Simulation summary

According to HSE, PdHf2Te3Se3 (R3, #146) (remark: doubtful: it includes the strain energy of another functional's geometry) has an E_form of -0.94 eV atom⁻¹.
According to r2SCAN+rVV10, Cd4SnSe4Te (R3m, #160) has an E_form of -0.57 eV atom⁻¹.
At the BLYP level, ZnAg2SiO4 (I-42m, #121) shows an E_form of -1.52 eV atom⁻¹.
According to rSCAN, In3MgSr (I-4m2, #119) (remark: doubtful: it includes the strain energy of another functional's geometry) has an E_form of -0.44 eV atom⁻¹.